Computed values

According to r2SCAN+rVV10, BiInSe (Pnma) has a formation energy of -0.45 eV per atom.

According to r2SCAN+rVV10, tetragonal Ag4Ga intermetallic (I4/m) has a formation energy of 0.00 eV per atom.

At the r2SCAN level, DyAg5Al7 (Imm2) shows a formation energy of -0.19 eV per atom.

According to r2SCAN, tetragonal Ba2MgSi2O7 (P-42_1m) has a formation energy of -3.22 eV per atom.

According to r2SCAN, cubic Tc3Ni intermetallic (Pm-3m) has a formation energy of -0.01 eV per atom.

At the r2SCAN level, rhombohedral magnesium scandium chromium sulfide (Mg2ScCr3S8) (R-3m) shows a formation energy of -1.43 eV per atom.

At the r2SCAN+D4 level, triclinic silver bismuth fluoride (AgBi2F12) (P-1) shows a formation energy of -1.86 eV per atom.

At the r2SCAN+rVV10 level, FeCo7 (Fm-3m) shows a formation energy of -0.01 eV per atom.

At the r2SCANh level, rhombohedral barium zirconium titanium oxide (Ba4Zr3TiO12) (R3m) (nonmagnetic calculation) shows a formation energy of -3.56 eV per atom.

At the r2SCAN+rVV10 level, monoclinic RbWOBr4 (C2) shows a formation energy of -1.36 eV per atom.

At the r2SCAN level, hexagonal Er5Ge3N (P6_3/mcm) shows a formation energy of -1.23 eV per atom.

At the r2SCANh level, Sr15MgGe16O48 (I4mm) (no spin) shows a formation energy of -2.41 eV per atom.

According to r2SCAN, cubic Zn4Te3Se (P-43m) has a formation energy of -0.62 eV per atom.

According to r2SCAN+rVV10, CdBe2Te3 (Cc) has a formation energy of -0.45 eV per atom.

At the r2SCAN level, rhombohedral Co(ClO4)2 (R-3) shows a formation energy of -0.14 eV per atom.

According to r2SCAN+rVV10, rhombohedral manganese tin telluride (MnSn2Te4) (R-3m) has a formation energy of -0.34 eV per atom.

At the r2SCAN+rVV10 level, monoclinic silver niobium telluride (AgNb2Te4) (C2/m) shows a formation energy of -0.44 eV per atom.

According to r2SCAN+rVV10, trigonal Gd2Os intermetallic (P-3m1) has a formation energy of 0.12 eV per atom.

At the r2SCAN level, cubic magnesium copper silicide (Mg6Cu16Si7) (Fm-3m) shows a formation energy of -0.19 eV per atom.

At the r2SCAN+rVV10 level, chalcopyrite ZnSiSb2 shows a formation energy of 0.00 eV per atom.

According to HSE06, Zr3N4 (Pnma) has a formation energy of -1.62 eV per atom.

At the HSE06 level, orthorhombic lithium nickel vanadium oxide (LiNiVO4) (Imma) shows a formation energy of -2.19 eV per atom.

At the r2SCAN+rVV10 level, orthorhombic Bi3B5O12 (Pnma) shows a formation energy of -2.19 eV per atom.

According to HSE06, orthorhombic copper tantalum oxide (CuTaO3) (Cmcm) has a formation energy of -2.09 eV per atom.